Simulation summary

Task: estimate the OFR2 result for Ba$_2$Ni$_3$PdP$_8$ [P$\bar{4}$m2, No. 115] (remark: doubtful: it includes the strain energy of another functional's geometry).
Answer: ΔH$_{mix}$ relative to BaPd$_2$P$_4$ (I4/mmm) and BaNi$_2$P$_4$ (I4/mmm) 6.364 meV per atom